Computed values

a mean-field microkinetic model on rev-vdW-DF2 (worse than guessing on published processes) predicts that thermal ALD of CoSi2 on Co/Si-terminated CoSi2(110) from Co(tmeda)Cl2, then Si2H6 (doses: 10 Pa for 2 s then 100 Pa for 10 s, with 5 s purges, tmeda: tetramethylethylenediamine) (remark: this model missed its lab check; growth from the precursor alone may be false; the model has no sink for the precursor's carbon, so any that stays limits growth; some by-products' volatility is assumed; saturation is unsure, as dense layers rebuild the surface; no growth of CoSi2, with solid C favoured; that may be false, as this functional puts deposition too far uphill; not yet steady) has a net GPC (Co, 100 °C) of 0.017 atoms/nm² and a net GPC (Si, 100 °C) of 0.033 atoms/nm².
a mean-field microkinetic model on rev-vdW-DF2 (worse than guessing on published processes) predicts that thermal ALD of cobalt on Co(0001) with Co(CO)3(NO) as the precursor, followed by O2 and then NH3 (doses: 10 Pa for 2 s then 100 Pa for 10 s then 100 Pa for 10 s, with 5 s purges) (remark: this model missed its lab check; may miss an oxide, with no Hubbard U; the model has no sink for the precursor's carbon, so any that stays limits growth; by-products leave only because the model's crowding weakens their binding; unlimited, CVD-like growth from an endless supply of gas, with solid CoN (which is unstable to its elements at 300 °C, and so stands for an impure film) favoured) has a net GPC (Co, 200 °C) of 83 atoms/nm², a net GPC (Co, 300 °C) of 12000 atoms/nm² and a net GPC (Co, 400 °C) of 150000 atoms/nm².